DFT results

crystal	space group	theory	result	experimental value
Hf5Ge3	P63/mcm	DFT-r2SCAN	density 12.15 g/cc; energy relative to the most stable decomposition products 8 meV atom⁻¹; cohesive energy E_c 6.17 eV/atom; Fermi-level density of states 0.37 per eV per atom	-
2H-copper aluminum dioxide	-	DFT-r2SCAN	density 5.14 g/cc; energy relative to the most stable decomposition products -27 meV atom⁻¹; cohesive energy E_c 5.58 eV/atom	CuAlO2 (rhombohedral, R-3m): density 5.104 g/cm³ (X-ray)